Computed values

According to r²SCAN+rVV10, Ca1 Mg1 Sb2 in Pnma has a number of 5s electrons per antimony atom in filled states of 1.8, a DOS-weighted average of E − EF over occupied Sb 5s states of -9.31 eV, a number of 5p electrons per antimony atom in filled states of 4.3 and a DOS-weighted average of E − EF over occupied Sb 5p states of -2.60 eV.
According to r2SCAN, KMgVO4 in R-3 has a number of 3p electrons per potassium atom in filled states of 6.0, a band center ε_3p − E_VBM of occupied K states of -11.25 eV, a number of 3d electrons per vanadium atom in filled states of 2.9, a band center ε_3d − E_VBM of occupied V states of -2.70 eV, a number of 2p electrons per oxygen atom in filled states of 5.0 and a band center ε_2p − E_VBM of occupied O states of -1.67 eV.
At the r2SCAN level, Ca3 F3 S1 in R-3 shows a number of 3p electrons per sulfur atom in filled states of 5.4, a band center ε_3p − E_VBM of occupied S states of -3.90 eV, a number of 2p electrons per fluorine atom in filled states of 5.8 and a band center ε_2p − E_VBM of occupied F states of -7.49 eV.
At the r2SCAN level, Fe1 Ge4 Ir2 in C2/m shows a number of 4p electrons per germanium atom in filled states of 2.6 and a DOS-weighted average of E − EF over occupied Ge 4p states of -3.63 eV.
According to r2SCAN, N1 Pt1 V1 Zr2 in P4/mmm has a number of 2p electrons per nitrogen atom in filled states of 4.1 and a DOS-weighted average of E − EF over occupied N 2p states of -5.29 eV.
At the r²SCAN+rVV10 level, C14H14Cl2N2O4Zn in C2/c shows a number of 2p electrons per nitrogen atom in filled states of 4.1, a band center ε_2p − E_VBM of occupied N states of -6.18 eV, a number of 1s electrons per hydrogen atom in filled states of 0.6, a band center ε_1s − E_VBM of occupied H states of -6.20 eV, a number of 3d electrons per zinc atom in filled states of 10 and a band center ε_3d − E_VBM of occupied Zn states of -5.58 eV.
According to r2SCAN, Bi1 Cu1 Y4 in P21/m has a number of 4d electrons per yttrium atom in filled states of 2.1, a DOS-weighted average of E − EF over occupied Y 4d states of -1.46 eV, a number of 3d electrons per copper atom in filled states of 9.6, a DOS-weighted average of E − EF over occupied Cu 3d states of -3.43 eV, a number of 6s electrons per bismuth atom in filled states of 1.6 and a DOS-weighted average of E − EF over occupied Bi 6s states of -11.31 eV.
According to r2SCAN, Cu5 Ga1 Ni2 in Pbam has a number of 4p electrons per gallium atom in filled states of 2.7 and a DOS-weighted average of E − EF over occupied Ga 4p states of -4.43 eV.
At the r2SCAN level, Li7 O6 Pa1 in P1 shows a number of 6d electrons per protactinium atom in filled states of 1.8, a band center ε_6d − E_VBM of occupied Pa states of -2.79 eV, a number of 5f electrons per protactinium atom in filled states of 1.5, a band center ε_5f − E_VBM of occupied Pa states of -1.39 eV, a number of 2p electrons per oxygen atom in filled states of 5.1 and a band center ε_2p − E_VBM of occupied O states of -1.62 eV.
At the r2SCAN level, Ba1 La1 Si2 Zn2 in P-3m1 shows a number of 5p electrons per barium atom in filled states of 6.0, a DOS-weighted average of E − EF over occupied Ba 5p states of -13.85 eV, a number of 5d electrons per lanthanum atom in filled states of 2.3, a DOS-weighted average of E − EF over occupied La 5d states of -2.28 eV, a number of 4f electrons per lanthanum atom in filled states of 0.2 and a DOS-weighted average of E − EF over occupied La 4f states of -1.71 eV.
According to r²SCAN+rVV10, C15H13F2NO4 in P-1 has a number of 2p electrons per nitrogen atom in filled states of 3.6, a band center ε_2p − E_VBM of occupied N states of -3.63 eV, a number of 2p electrons per fluorine atom in filled states of 5.2 and a band center ε_2p − E_VBM of occupied F states of -5.52 eV.
At the r2SCAN level, Ba4 In2 N1 in I41/amd shows a number of 5p electrons per barium atom in filled states of 6.0, a DOS-weighted average of E − EF over occupied Ba 5p states of -13.81 eV, a number of 5s electrons per indium atom in filled states of 1.6, a DOS-weighted average of E − EF over occupied In 5s states of -4.80 eV, a number of 5p electrons per indium atom in filled states of 2.8 and a DOS-weighted average of E − EF over occupied In 5p states of -0.76 eV.